Calculated properties

r2SCAN+rVV10 gives AgCr2BiCl8 in I422 (remark: not the ground state; doubtful) an orientationally averaged effective hole mass (harmonic average) of 3.962 m0.